Computed values

r²SCAN+rVV10 run on rhombohedral Sc₂Ge₃S₃Te₃ [R3m] finished: lattice parameter along the a axis = 3.880 angstrom, unit-cell parameter c = 63.33 angstrom, ρ = 4.748 g/cc, average nearest-neighbor distance = 2.649 angstrom